Simulation summary

r2SCAN predicts that Ga4Zn3CuLa2 (P-4m2, no. 115) has a lightness (L*) of 79, an a* value of 1, a CIELAB b* of 1 and a CIELAB chroma C* of 1.

r2SCAN predicts that RhTiMg (P4/nmm, no. 129) has a lightness (L*) of 82, an a* value of 1, a CIELAB b* of 3 and a CIELAB chroma C* of 3.

r2SCAN gives Zn9Rh2Sr3 (Immm, no. 71) a lightness (L*) of 83, an a* value of -1, a CIELAB b* of 9 and a CIELAB chroma C* of 9.

r2SCAN gives In2NiSc (I4/mmm, no. 139) a lightness (L*) of 81, an a* value of 1, a CIELAB b* of 3 and a CIELAB chroma C* of 3.

r2SCAN predicts that La6CoRuSn2 (I4/mmm) has a lightness (L*) of 75, an a* value of 1, a CIELAB b* of 0.00 and a CIELAB chroma C* of 1.

r2SCAN predicts that Ca4PdAg (P4/mcc) has a lightness (L*) of 87, an a* value of -1, a CIELAB b* of 14 and a CIELAB chroma C* of 14.

r2SCAN gives Zn4Au5Ag (P4/mmm, no. 123) a lightness (L*) of 89, an a* value of 4, a CIELAB b* of 9 and a CIELAB chroma C* of 10.

r2SCAN predicts that FeTiSb (F-43m, no. 216) has a lightness (L*) of 70, an a* value of 1, a CIELAB b* of -6 and a CIELAB chroma C* of 6.

r2SCAN gives MoSc2C3 (Pbam, no. 55) a lightness (L*) of 70, an a* value of 4, a CIELAB b* of 1 and a CIELAB chroma C* of 4.

r2SCAN gives Mg3Al (Pm-3m) a lightness (L*) of 94, an a* value of -1, a CIELAB b* of -1 and a CIELAB chroma C* of 1.

r2SCAN predicts that Ir2Lu3Ge3 (Cmcm, no. 63) has a lightness (L*) of 71, an a* value of 6, a CIELAB b* of 1 and a CIELAB chroma C* of 6.

r2SCAN predicts that FeTb2Si2 (C2/m, no. 12) has a lightness (L*) of 73, an a* value of 1, a CIELAB b* of 3 and a CIELAB chroma C* of 3.